tetragonal FeMn₃Y₂Si₄ (#115) by DFT-PBEsol => density of states within about 0.2 eV of the Fermi level 0.496 states/eV per atom, spin polarisation near the Fermi level -12.90 %, largest spin moment on one atom 1.980 μB
orthorhombic V₂MgO₅ (#63), under 6 GPa by SevenNet-l3i5 (machine-learned potential) => volume 12.5 Å³/atom